Computed values

We ran rev-vdW-DF2 on the (010) surface of In3GaAlP5 (space group Imm2) (6.0 Å film) and found that its ionisation energy is 5.40 eV.